Simulation summary

According to r²SCAN, HfZr2Rh (P4/mmm) has an absorption of a small sphere in water (400 to 700 nm) of 16 μm²/μm³ and an absorption of a small sphere in water (700 to 1350 nm) of 4.8 μm²/μm³.
According to r²SCAN, In8PdY2 (P4/mmm) has a formation energy of -0.52 eV/atom.
According to r²SCAN, OsBa2LiN4 (P21/m) has a formation energy of -0.67 eV/atom.
At the r²SCAN level, PdMg11Ca (C2/m) shows a permittivity at 633 nm (ε1) of -20 and a permittivity at 633 nm (ε2) of 14.